Computed values

Cs$_{2}$LiMoF$_{6}$ [Fm$\bar{3}$m, #225] | CHGNet 0.3.0 (machine-learned potential) | average volume per atom: 17.4 Å^3/atom
Ag3Au3TaNbS8 [C222] | DFT (PBEsol) | CBM effective mass: 0.34 m₀
Hf$_{3}$Ag [P4/mmm, #123] | DFT (PBEsol) | average volume per atom: 20.2 Å^3/atom
LiCdSBr [P3m1] | DFT (PBEsol) | E$_{f}$: -1.10 eV/atom
KAlSbH [R3m, #160], (0001) in-plane biaxial strain of +2%, no out-of-plane cell relaxation | M06-2X | calculated lowest direct bandgap: 4.275 eV
Rb2PdSeS [C2/m] | r2SCAN meta-GGA | mean bond length at the S site for 2-fold coordination: 2.401 Å | mean bond length at the Se site for 2-fold coordination: 2.495 Å
ordered Zr$_{0.5}$Ti$_{1.5}$C [Pm, #6] | r2SCAN meta-GGA | average volume per atom: 14.2 Å^3/atom
Hg$_{3}$S$_{2}$Se [Immm, #71], constrained to the Cd$_{3}$S$_{2}$Se lattice | HSE06 hybrid DFT (remark: without LO-TO splitting) | highest optical phonon frequency at Γ: 214 cm⁻¹
IrSbP [P21/c], +1.5% biaxial strain in the (001) plane | DD-RSH-CAM+SOC | calculated E$_{gap}$: 1.06 eV
PdNiIn2 [Fm-3m] | r2SCAN meta-GGA | N(E) within ~0.2 eV of E$_{F}$: 0.374 states/eV per atom | mean carrier speed at the Fermi energy: 9.275 10⁵ m/s | direction-averaged ω$_{p}$: 7.381 eV | direction-averaged ρλ: 8.657 10⁻¹⁶ Ω m²
CsKS [R$\bar{3}$m, #166], constrained to the CsKSe lattice | r2SCAN meta-GGA (remark: without LO-TO splitting) | highest optical phonon frequency at Γ: 164 cm⁻¹
Nb$_{2}$MnRu [Fm$\bar{3}$m, #225] | HSE06 hybrid DFT (remark: doubtful) | N(E) within ~0.2 eV of E$_{F}$: 0.437 states/eV per atom
BaMnWO$_{6}$ [P312, #149], +2% uniaxial strain parallel to [11$\bar{2}$0] | DFT (PBEsol) | largest on-site spin moment: 2.526 μ_B | elastic strain energy: 2.347 meV/atom | uniaxial stress (+ tensile, − compressive): 2.687 GPa
PtCd$_{3}$ [P4/mmm, #123] | DFT (PBEsol) (remark: doubtful) | mean carrier speed at the Fermi energy: 8.566 10⁵ m/s
Ge$_{3}$C [R$\bar{3}$m, #166], under biaxial strain of +2.4% in the (0001) plane | HISS | N(E) within ~0.2 eV of E$_{F}$: 0.050 states/eV per atom | elastic strain energy: 14.70 meV/atom | avg. in-plane stress (+ = tension): 5.572 GPa
Ni$_{8}$Sn [I4/mmm, #139] | DFT (PBEsol) | N(E) within ~0.2 eV of E$_{F}$: 1.447 states/eV per atom | electron spin polarization in an energy window around E$_{F}$: -53.00 % | largest on-site spin moment: 0.376 μ_B
ordered ZnSe$_{0.6}$Te$_{0.4}$ [C2/m, #12] | PET-OMAD-S (machine-learned potential) | E$_{f}$: -0.31 eV/atom
ordered Mg$_{0.25}$Hg$_{0.25}$Zn$_{0.5}$Te [Cm, #8] | DFT-LDA | CBM effective mass: 0.08 m₀
Ag2MgGeTe4 [I-4] | AM05 (remark: doubtful: the gap is so narrow that the bands may be inverted) | CBM effective mass: 0.04 m₀
Hf$_{2}$WSe$_{4}$Te$_{2}$ [P3m1, #156] | rVV10 | calculated E$_{gap}$: 0.00 eV
HfAg [P21/m] | HSE12s | N(E) within ~0.2 eV of E$_{F}$: 0.875 states/eV per atom | mean carrier speed at the Fermi energy: 2.894 10⁵ m/s
ScInN2 [Cm] | mBJ | CBM effective mass: 0.35 m₀
ordered GeS$_{1.5}$Te$_{0.5}$ [P3m1, #156], constrained to the Hf$_{2}$S$_{3}$Te lattice | r²SCAN+rVV10 | average nearest-neighbor distance: 2.559 Å | average distance from the Ge site to the atoms in its nearest-neighbour shell: 2.508 Å
ordered Hg$_{0.4}$Zn$_{0.6}$S$_{0.6}$Te$_{0.4}$ [Cm, #8] | Stillinger-Weber (force field) | bulk elastic modulus: 78 GPa